Calculated properties

compound, symmetry, system, functional, remark, result
amorphous In-Ga oxide (In:Ga = 1:2), -, "O atom (bonded to 2 In and 2 Ga; 3.36 Å from the defect) at interstitial H (charge +1; as a hydroxyl; nearest metals Ga at 2.4 Å, In at 2.6 Å, In at 2.7 Å, In at 2.9 Å and Ga at 3.1 Å)", LAK on r2SCAN geometries, such values missed their lab check; a learned potential made the glass, ¹⁷O QCC (C_Q) 4.78 MHz
zinc-blende gallium(III) phosphide, "F-43m, no. 216", "Os substitutional on Ga (OsGa), charge 0, spin 1/2, about C3v symmetry, nucleus: P with 1 Os at 2.30 Å and 3 Ga at 2.37 Å, 2.3 Å from the atom with the most spin", DD-PBE0 on HSE06 geometries, -, net unpaired spin inside the atomic Voronoi polyhedron 0.111 electrons
non-crystalline In-Zn oxide of metal composition In:Zn = 1:3, -, "O atom (bonded to 2 In and 2 Zn; 3.39 Å from the defect) at an O vacancy holding one H (charge +1; as H on metal; the missing O was bonded to 3 In and 1 Zn; nearest metals In at 2.0 Å, In at 2.3 Å, Zn at 2.6 Å, In at 2.7 Å and In at 3.6 Å)", r2SCAN, "not checked against measurements; a learned potential made the glass; without the cell's charged background, about 0.2 eV higher per unit of positive charge; with the core hole its sign may differ", initial-state contribution to the O 1s binding energy shift from the average over O atoms in the defect-free film 0.08 eV; initial-state O 1s core-level binding energy shift relative to the same atom in the defect-free structure 0.03 eV
Sc(acac)3 adsorbed on Al/Sc-terminated Al3Sc(111) precovered with 6.9 H per nm², -, "2.03 nm² cell, acac: acetylacetonate", RPBE//rev-vdW-DF2, the same calculation in rev-vdW-DF2 missed its lab check on clean surfaces; the search may have missed a lower arrangement of the layer, chemisorption or physisorption energy (negative if bound) 1.48 eV; ΔE_ads relative to the clean surface (positive = weaker adsorption) 0.77 eV
gallium(III) nitride, "P6_3mc, no. 186", "Co_Ga at a c-type screw threading dislocation, Burgers vector [0001], line along [0001], lowest core structure found, one defect per 10.4 Å of line", r2SCAN, -, "distance between cobalt and its closest atom in the bulk, charge -1 2.01 Å; Lowdin charge of Co, bulk defect in charge state -1 1.22 e; Hirshfeld moment on the Co atom in the bulk crystal (q = -1) 2.50 μ_B"
fourth transition state in the aqueous cleavage of the Si-B bond of SiF3-BH3⁻ (a cluster model of boron-doped silicon) by OH⁻, -, "3 further explicit waters, etchant at 1 mol/L, associative path; at this point: Si-B breaks", ωB97M-V/SMD//B3LYP-D4, continuum solvation is poor at so high a charge, Wiberg bond order (WBO) of the silicon–boron bond to the leaving group 0.18; IAO charge on the central Si atom 1.95 e; leaving-boron IAO charge -0.41 e
non-crystalline In-Ga oxide of metal composition In:Ga = 1:1, -, "O atom (of a hydroxyl; neighbours Ga at 2.03 Å (which has 5 O), Ga at 2.10 Å (5 O), In at 2.31 Å (6 O); H at 0.971 Å; 0.97 Å from the defect) at interstitial H (charge +1; as a hydroxyl; nearest metals Ga at 2.5 Å, In at 2.6 Å, Ga at 2.6 Å, Ga at 2.7 Å and In at 2.8 Å), 1 eV broadening, energy scale calibrated to ZnO's measured peak", r2SCAN with a full core hole, not checked against measurements; a learned potential made the glass; includes a lasting rearrangement of the glass, O K-edge σ_abs at peak 1 of 3 1.51 Mb; maximum cross-section σ_max of O K-edge absorption peak 2 of 3 0.76 Mb; photoabsorption cross-section σ at the 3rd of 3 O K-edge peaks 0.77 Mb
m-hafnium dioxide, -, "Si–Sr defect pair (SiHf–SrHf), in its lowest form at each charge", DD-r2SCAN, not checked against measurements, "lowest principal value of the force dipole tensor at defect charge q = -2, Fermi level at the top of the valence band (positive when it dilates the crystal) 0.6 eV; middle principal elastic dipole moment at charge -2, Fermi level at VBM (sign convention: positive expands the crystal) 21.1 eV; P_max(q = -2, E_F = E_VBM), largest eigenvalue of the elastic dipole tensor (positive = expansion) 27.3 eV"
parallel bilayer of GaSe-type AlS on HfS2 midway between AbC AbbA and AbC BccB stacking, -, "sites lettered from the bottom, anions in capitals, strained to a common lattice", LDA, not checked against measurements, "energy relative to AbC AbbA stacking 21.43 meV per unit cell; interlayer distance between facing atomic planes 3.065 Å; out-of-plane potential difference (top minus bottom, in vacuum) 108.7 mV"
Co at the Σ9 (221)[1-10] symmetric tilt boundary in face-centred cubic Cu, -, "substituting for Cu, 1.3 solute atoms per nm²", r2SCAN + Landauer transport, this method missed its lab check on pure metals' clean boundaries; the solute hardly binds there; the solute's site lies off the boundary plane; the functionals differ widely on the added resistance; what a magnetic solute adds depends strongly on the functional; may not be converged, "specific resistance, ↑ spin channel only 0.502 fΩ m²; specific resistance of the spin-down channel 0.607 fΩ m²"
CH3OH* → CH2OH* + H* on Mo(110) precovered with 4.5 N(CH3)2/nm², -, 1.12 nm² cell, RPBE//rev-vdW-DF2, "the layer rearranges into a higher form than its reference, and a lower one may exist", activation energy of the reverse reaction from the separately adsorbed products 0.64 eV; transition-state energy relative to the gas-phase reactant 1.28 eV
"Si0.5Ge0.5(100), with OH on each dimer's Si and H on its Ge, on alternate sides of the row", -, "etch step (*Ge)2(*GeH)Si(OH) + HBr(g) → (*Ge)(*GeH)SiBr(OH) + *GeH (HBr breaking the Si-Ge back bond), at the Si that starts bonded to O at 1.66, Ge at 2.39, Ge at 2.39 and Ge at 2.46 Å, whose 2.39 Å bond breaks, 1.22 nm² cell", HSE06-D3(BJ)//r2SCAN+rVV10, not checked against measurements; one random arrangement of the alloy, reactant adsorption energy (negative if bound) -0.53 eV; E(product) − E(separated reactants) -0.23 eV; E(product) − E(separated reactants) at the best site found -0.52 eV